Simulation summary

compound & case & functional & remark & result \\
\hline
clean Ti(0001) & Cl atom (bonded to 3 Ti of the surface; one of 2 alike) of reacted HfCl4 (split into Cl2Hf (on Ti) and 2 × Cl (on Ti)), 0.84 nm⁻² coverage & RPBE ΔSCF on r2SCAN+rVV10 geometries & not checked against measurements; other products may be lower & ΔBE(Cl 2p3/2) vs. Cl bonded to Hf in HfCl$_4$(g) (adsorbate-free surface work function Φ added) -2.12 eV \\
Si(111) slab with every first-layer Si terminated by a single CH$_3$ & Cl atom (in ClF, which has no bond to the surface; bonded to F) of reacted ClF3 (split into ClF (with no bond to the surface), CH3F (with CH3 from the slab, with no bond to the surface) and F (on Si)), 0.87 nm⁻² coverage & PBEsol ΔSCF on r2SCAN+rVV10 geometries & not checked against measurements; other products may be lower; less sure, as electrons probably drifted into a level that the hole pulls down; a charge-transfer final state, so the main line may lie higher & Cl 2p3/2 core-level shift with respect to Cl bound to 3 F atoms in gaseous ClF$_3$ -9.08 eV \\